Simulation summary

According to DFT (r2SCAN), the SnS-type GeSe monolayer (-4% isotropic in-plane strain, all dipoles reversed in unison, cell fixed along the path) (remark: not checked against measurements; the gap closes away from the polar form, so it's sensitive to the k-mesh) has a switching barrier of 381.56 meV per 4-atom cell.